According to DFT-r2SCAN, Te substituting for Se in Mg3ZnSe4 [P-43m] (1 in 16) has a substitutional energy of 0.89 eV.
At the DFT-r2SCAN level, a substitutional iodine impurity at the tellurium site (site 1 of 2) in In₂Li₂STe₃ [C2, monoclinic] (1 in 12) shows a substitutional energy of 0.69 eV.
According to SOGGA, a substitutional cadmium impurity at the zinc site (12-fold site) in Mg₇YZn₅ [C2, monoclinic] (1 in 10) has a substitutional energy of -0.02 eV.
According to OFR2, Si substituting for Ag in L12 Pt3Ag [Pm-3m] (1 in 8) has a substitutional energy of -1.03 eV.
According to PET-OMat-S (machine-learned potential), a substitutional gold impurity at the platinum site (site 7 of 7) in NiPt₇Si₈ [Pm, monoclinic] (1 in 14) has a substitutional energy of 1.81 eV.
At the DFT-r2SCAN level, Sn substituting for Ge in Mg2Ge2PAs3 [C2] (1 in 8) shows a substitutional energy of -0.09 eV.
At the DFT-PBEsol level, a substitutional tin impurity at the germanium site (site 2 of 2) in Ge₂La₅Te [Fmmm, orthorhombic] (1 in 8) shows a substitutional energy of 0.28 eV.
At the r2SCAN-L level, a substitutional silver impurity at the nickel site in Al₄CoCuNi₂ [R3̄m, rhombohedral] (1 in 8) (remark: doubtful: it includes the strain energy of another functional's geometry) shows a substitutional energy of 2.02 eV.
At the r2SCAN+rVV10 level, Cd substituting for Ga (site 2 of 4) in In2Ga4P5As [P3m1] (1 in 16) shows a substitutional energy of 1.36 eV.
According to DFT-r2SCAN, Ta substituting for W in Mg3WN4 [Pmn21] (1 in 4) has a substitutional energy of 0.93 eV.
According to DFT-PBEsol, a substitutional arsenic impurity at the silicon site (site 2 of 2) in CaSi₃ [I4/mmm, tetragonal] (1 in 48) has a substitutional energy of -0.24 eV.
According to SevenNet-0 (machine-learned potential), Co substituting for Ni in Hf2TiNi4Si4 [Immm] (1 in 12) has a substitutional energy of 0.06 eV.